Zr3CN2 (C2/m), C2/m ordered phase, 44% dissimilar pairs; r2SCAN; density of states within about 0.4 eV of the Fermi level: 0.275 states/eV per atom
ordered Sn0.875Si0.125 (P3m1); PBE0 (remark: doubtful); calculated smallest direct gap: 0.313 eV
GdIr3 (Pm-3m); r2SCAN; density of states within about 0.2 eV of the Fermi level: 0.938 states/eV per atom; mean Fermi velocity: 4.444 10⁵ m/s; spin polarisation near the Fermi level: 11.94 %; largest spin moment on one atom: 6.976 μB
ordered Mg0.25Zn0.75S (P-43m), -1% biaxial strain parallel to (111); PBE; lattice constant a: 5.484 Å; density: 3.511 g/cm³; mean distance to the nearest neighbour: 2.364 Å; shortest distance from Zn to its first shell of neighbours: 2.354 Å; longest distance from Zn to its first shell of neighbours: 2.365 Å; strain normal to the (111) plane: 0.697 %